monoclinic Pb$_{2}$Sn$_{2}$SeTe$_{3}$(010) slab in C2/m, 11.1 Å film
functional: HSE06
ionization potential (IP): 4.52 eV

Hf3Ti2S10 in C2/m, sheet, 2 layers
functional: LDA
ionization potential (IP): 6.32 eV